DFT results

| compound | space group | case | functional | weighted surface energy γ̄ (Wulff shape) [J m⁻²] | Wulff area ratio A_{hkl}/A_total for the dominant form [%] | flatness of the equilibrium crystal shape | elongation of the Wulff shape | sphericity Ψ of the equilibrium particle shape | nanoparticle formation energy (size 5 nm) [eV atom⁻¹] |
|---|---|---|---|---|---|---|---|---|---|
| ScLa3O6 | P2_1/c | - | DFT (r2SCAN) | 0.96 | 31 | 1.03 | 1.036 | 0.93 | -3.552 |
| Fe6ZnInN2 | C2/m | - | r2SCAN+rVV10 | 1.623 | 41 | 1.13 | 1.04 | 0.90 | 0.104 |
| Sr4Ba3O7 | R-3m | - | r2SCAN+rVV10 | 0.62 | 100 | 1 | 1.01 | 0.81 | -2.823 |
| Zn3Fe5 | Cmmm | - | DFT (r2SCAN) | 1.236 | 51 | 2.11 | 1.01 | 0.82 | 0.157 |
| PtScGe | Pnma | - | DFT (r2SCAN) | 1.45 | 35 | 1.18 | 1 | 0.95 | -0.950 |
| V2Mg3O8 | Cmce | - | DFT (r2SCAN) | 0.968 | 38 | 1.01 | 1.1 | 0.94 | -2.754 |
| CuCa2O2Cl2 | I4/mmm | face: (0 0 1) | DFT (r2SCAN) | 0.25 | 78 | 7.24 | 1 | 0.53 | -2.281 |
| GaCsS2-mC16 | - | - | DFT (r2SCAN) | 0.16 | 40 | 1.22 | 3.34 | 0.76 | -1.200 |